First-principles data

| crystal | symmetry | case | method | remark | a_iso(¹¹B) [MHz] | A_dip(¹¹B) (A∥ = A_iso + 2A_dip) [MHz] |
|---|---|---|---|---|---|---|
| BN | F-43m | Co on B's site, charge 0, spin 1, about Cs symmetry, nucleus: B with 4 N at 1.55 to 1.58 Å, 2.58 Å from the atom with the most spin, mean of 2 alike | r2SCAN on HSE06 geometries | in a test radical the isotropic part was over 25% off the all-electron value | 0.52 | 1.23 |